Task: estimate the r2SCAN result for ZnIn5S8 (space group F-43m, #216).
Answer: volume 22.7 A^3/atom

Task: estimate the r²SCAN+rVV10 result for ZnGeSe2 (space group P3m1).
Answer: volume 23.1 A^3/atom

Q: What does r2SCAN give for TiTaGeC (space group P-6m2)?
A: The volume is 13.7 A^3/atom.

Q: What does r2SCAN give for YIrBN (space group P4/nmm, #129)?
A: The volume is 12.9 A^3/atom.

Q: What does r²SCAN+rVV10 give for TiSnTe2 (space group R-3m, #166)?
A: The volume is 28.6 A^3/atom.

Task: estimate the r²SCAN+rVV10 result for NaTlOsCl6 (space group C2, #5).
Answer: volume 28.0 A^3/atom

Q: What does r²SCAN+rVV10 give for RbAg2SbCl6 (space group R3, #146)?
A: The volume is 27.6 A^3/atom.

Q: What does r2SCAN give for Y4PdSe3 (space group Cmmm, #65)?
A: The volume is 24.2 A^3/atom.